First-principles data

* monoclinic arsenic(III) selenide [P21/c], bismuth-on-arsenic substitution, site 4e (3 × Se, mean bond length 2.43 Å): HSE06 only thermodynamically stable charge state 0.00 e